Computed values

Compound; Symmetry; Case; Theory; Result
rhombohedral tantalum(IV) selenide; R-3m, no. 166; +1.6% uniaxial strain along [1-100]; vdW-DF2; "density of states within about 0.2 eV of the Fermi level 0.745 states/eV per atom; mean Fermi velocity 3.690 10⁵ m/s; energy relative to the unstrained cell 1.772 meV/atom; uniaxial stress, positive in tension 1.367 GPa"
tetragonal LaPtPb2Si; I4mm, no. 107; +1.2% uniaxial strain along [110]; HSE06 hybrid DFT; density of states within about 0.2 eV of the Fermi level 0.257 states/eV per atom
Fe3Ir; P4/mmm; -; HSE06 hybrid DFT; "density of states within about 0.2 eV of the Fermi level 0.228 states/eV per atom; spin polarisation near the Fermi level -22.14 %; largest spin moment on one atom 3.163 μB"
rhombohedral Sc4CdCu2Zn; R-3m, no. 166; +0.75% biaxial strain in the (0001) plane; HSEsol+SOC; "density of states within about 0.2 eV of the Fermi level 0.562 states/eV per atom; energy relative to the unstrained cell 1.268 meV/atom; mean in-plane stress, positive in tension 1.420 GPa"